Computed values

PET-OMAD-S (machine-learned potential) predicts that a (001) slab of ε-dititanium nitride in P4₂/mnm, tetragonal (d_slab = 7.5 Å) has a surface energy σ of 2.73 J/m2.
PBE predicts that a (112̄0) slab of ordered AlP₀.₄As₀.₆ in R3m, rhombohedral (d_slab = 4.0 Å) has an electron affinity (EA) of 3.71 eV.
HSE06@PBE predicts that a (001) slab of yttrium orthoniobate in P2/c, monoclinic (d_slab = 10.5 Å) has a calculated energy band gap of 5.56 eV. Measurements on bulk YNbO4 (C2/c) find a band gap of 4.1 eV.
PBE gives a (112̄0) slab of Al₂AsBi in P3m1, trigonal (d_slab = 6.4 Å) an average distance from each atom to its closest neighbor of 2.540 Å, a slab thickness between the outermost nuclei of 5.124 Å and a shortest interatomic distance d_min of 2.447 Å.
PBE gives a (001) slab of beta-iron monoboride (d_slab = 4.0 Å) an average DOS within approximately ±0.2 eV of the Fermi level of 0.369 states/eV per atom, a spin polarisation of the electronic states near the Fermi level of -43.45 % and a max. atomic spin moment ms of 2.348 μB.
HSE06@PBE gives the (010) surface of AlNbO4 in Pbcn (16.9 Å film) an ionization potential of 7.98 eV.
RPBE predicts that Cd3HgTe4 in P-43m has a calculated energy band gap of 0.20 eV. Experimentally, Cd0.75Hg0.25Te (alloy, F-43m) has an optical gap of 1.03 eV (film, electrodeposited, annealed at 300 C, optical absorption).
PBEsol gives a neutral P vacancy (site 1 of 2) in LaYP2O8 in I-4m2 (36-atom cell, from the pure elements) an E_form of 12.26 eV.
PBEsol gives a (001) slab of FeSi-type AuBe (d_slab = 11.6 Å) an electron work function of 4.81 eV.
LDA gives the (100) surface of Nb2AsP in Imm2 (10.0 Å film) an electron work function of 4.81 eV.
rev-vdW-DF2 gives AgPb₄O₄Cl in P4/n, tetragonal a formation energy of -1.12 eV/atom.
PBE predicts that Zn_In (next to 1 As and 3 Sb) in In₂AlAsSb₂ in P3m1, trigonal (on 1 of 8 sublattice sites) has a substitution energy E_sub of 0.22 eV.
PBEsol predicts that C15 ScAl₂ has an average DOS within approximately ±0.4 eV of the Fermi level of 0.545 states/eV per atom.
PBE gives Pt₃Ni₅Ge₂Si₂ in P3m1, trigonal an average DOS within approximately ±0.4 eV of the Fermi level of 0.427 states/eV per atom.
HSE03 gives a 2D sheet of ordered SnS₀.₅Se₁.₅ a calculated energy band gap of 1.38 eV.
PBEsol gives SiGe5N8 in R-3m an atomic volume of 9.7 Å3/atom.
rev-vdW-DF2 predicts that neutral Sn_S (site 2 of 3) in ordered SnS₁.₅Te₀.₅ in P3m1, trigonal (24 atoms per supercell, pure elements as reference) (remark: doubtful: it includes the strain energy of another functional's geometry) has an E_form of 1.04 eV.
PET-OMAD-S (machine-learned potential) predicts that Ga_Ge in ordered PtGe₀.₅Si₀.₅ in Pmn2₁, orthorhombic (on 1 of 8 sublattice sites) has a substitution energy E_sub of -0.47 eV.
HSE06+D3(BJ) gives neutral V_Te (site 2 of 3) in a sheet of ordered Bi₂Se₀.₅Te₂.₅ (20-atom simulation cell) a calculated widest DOS gap near the Fermi level EF of 0.762 eV and a calculated energy separation between the highest filled and lowest empty states of 0.762 eV.
PBEsol gives a (100) slab of AuCuAl₂ in P2₁/m, monoclinic (d_slab = 12.4 Å) (remark: doubtful: the k-mesh, or the interpolation on it, may be too coarse) an average DOS within approximately ±0.2 eV of the Fermi level of 0.253 states/eV per atom.
r2SCAN+rVV10 gives the (001) surface of rock-salt ZrN in Fm-3m (15.9 Å film) an average DOS within approximately ±0.2 eV of the Fermi level of 0.338 states/eV per atom.
HSE06@PBE gives neutral V_O (next to 2 Si) in GeSiN₂O in Cm, monoclinic (30-atom simulation cell) a calculated widest DOS gap near the Fermi level EF of 4.559 eV and a calculated energy separation between the highest filled and lowest empty states of 4.559 eV.
PBE predicts that YInAl₁₀N₁₂ in P1̄, triclinic has an atomic volume of 9.5 Å3/atom.
PBEsol predicts that rutile nickel difluoride (remark: not the ground state) has a max. atomic spin moment ms of 1.699 μB. As measured, it has an ordered moment of 2 μB (rutile, for Ni).